Computed values

Crystal	System	Theory	Remark	Result
wurtzite Al0.75Sc0.25N with La on 8.33% of the cation sites	(0001) film at +3% biaxial strain, one quasi-random Al32Sc12La4N48 cell, uniform polarization reversal through the layered hexagonal structure	DFT (LDA)	not checked against measurements	polarization switching barrier 136.4 meV per formula unit; E_reversed − E_initial (dopants fixed in place) 26.1 meV per formula unit; half of the polarisation reversal 2P_s along the c-axis 89.3 μC cm⁻²
a-In-Zn-O (cation ratio In:Zn = 1:5)	hydroxyl's H at interstitial H (charge -1; with two electrons trapped on metals)	DFT (r2SCAN)	such values missed their lab check, which had only other elements; a learned potential made the glass; most sites may ionize in a larger cell; some sites include a lasting rearrangement of the glass; most sites are probably less stable than at charge +1	mean magnitude of the ²H quadrupolar coupling constant C_Q over 8 sites 0.222 MHz; smallest ²H NMR quadrupolar coupling magnitude C_Q in a set of 8 sites 0.145 MHz; maximum magnitude of the ²H quadrupolar coupling constant C_Q over 8 sites 0.300 MHz; 1σ spread in the magnitude of C_Q(²H) across 8 sites 0.060 MHz; ²H C_Q magnitude (mean of the 3 sites on O bonded to 1 In and 2 Zn) 0.230 MHz; size of the quadrupole coupling C_Q of ²H (mean over the 3 sites where its O is bonded to 3 Zn) 0.196 MHz
AlCl3 at the mono-H-terminated Ge(111) surface, one H per topmost Ge	coverage 0.80 per nm², intact	RPBE-D3//r²SCAN+rVV10	not checked against measurements	ΔE_ads relative to ½ Al2Cl6(g) -0.16 eV
bare Pt(111)	reaction [C6H7N]* + Ru(tmm)(CO)3 → [C6H7N]Ru(tmm)(CO)2* + CO (Ru(tmm)(CO)3 = tricarbonyl(trimethylenemethane)ruthenium) at a full inhibitor layer of aniline (bound by aniline → aniline*; 1.8 per nm²), 1.67 nm² cell, gas at 10 Pa	transition-state theory on optB88-vdW//r²SCAN+rVV10	not checked against measurements; the separated products may be too high; with estimated vibrations	kB T² d ln k_des/dT for the gaseous product at 250 °C 1.88 eV; log10[k_des(product) (s⁻¹)] at 250 °C -4.2
Sn_4/ML-WSe2 (ML = monolayer)	unreacted with the surface	DFT (PBEsol)	the same calculation in r2SCAN+rVV10 missed its lab check; the flat form isn't level	energy of the heaped or upright form less the flat-lying form 0.74 eV
reaction Mo((CH3)3CNH)(NH)* → Mo((CH3)3CN)(NH)* + H* on Mo/N-terminated β-Mo2N(001)	-	rev-vdW-DF2	the barrier may be too low, as DFT didn't follow the whole path	nitrogen-hydrogen distance in the activated complex (bond being broken) 1.45 Å; TS imaginary mode frequency with a frozen slab (absolute value) 1239 cm^-1; Bader charge on the adsorbate in the transition state (net) -0.72 e; zero-point energy correction to the forward activation energy -0.16 eV
vacuum-separated HfO2 (110) slab containing 12 cation layers and constructed from the monoclinic structure (space group P21/c)	bare	PBEsol on r²SCAN+rVV10 geometries	not checked against measurements	specific surface energy (mean of both faces) 1.53 J m⁻²; energy with respect to the bulk monoclinic (P21/c) phase 301.8 meV per cation; magnitude of the vacuum-level step across the film 0.00 eV
amorphous oxide with a metal composition of In:Ga:Zn = 1:3:2	O atom (bonded to 2 In and 1 Ga at 1.84 to 2.16 Å), defect-free, quenched sample 5	DFT (r2SCAN)	such values missed their lab check; a learned potential made the glass	NQCC C_Q for ¹⁷O 5.79 MHz; quadrupole asymmetry parameter η 0.12
clean, 2×1-reconstructed (001) face of silicon	band of the rock of CH3 bonded to Si (mixed with the wag of SiH2 bonded to C and Ge; 2 modes per cell) at the reacting site after the step SiH3CH3(g) → SiH2CH3* + H* (at neighbouring atoms of two dimers in one row (bare Ge and bare Ge)), 2.4 nm² cell	r²SCAN+rVV10	the product may have lower forms	portion of the band attributable to the stated motion 62 %
gas-phase ion-pair formation e⁻ + CNMe → CN⁻ + CH3⁺ + e⁻	parent molecule: methyl isocyanide	PBE0-D3(BJ)//ωB97X-D3(BJ)	not checked against measurements	Eth (thermochemical, 0 K) 10.47 eV
polar orthorhombic zirconium(IV) oxide	palladium in an interstitial position (Pd_i)	DD-RSH-CAM	a lower state may be missing; less sure for a partly filled d or f shell; this method missed its lab check	double donor level (2+/+) above Ev 3.07 eV; double donor level (2+/+) below Ec 3.40 eV; donor level (+/0) above Ev 3.77 eV; donor level (+/0) below Ec 2.69 eV
the gas-phase dissociative ionization e⁻ + BH(OH)2 → BH(OH) + OH⁺ + 2 e⁻	-	ωB97M-V//ωB97X-D3(BJ)	not checked against measurements	Eth (thermochemical, 0 K) 19.38 eV